First-principles data

formula & symmetry & functional & static dielectric constant \\
\hline
glaserite tripotassium sodium disulfate & - & r2SCAN+rVV10 & 7 \\
Zn₂Si₂O₃(PO₄)₂ & #5 & r2SCAN & 5 \\
TlBrO₃ & #160 & r2SCAN & 17 \\
K2MoO2S2 & C2/c & r2SCAN+rVV10 & 6 \\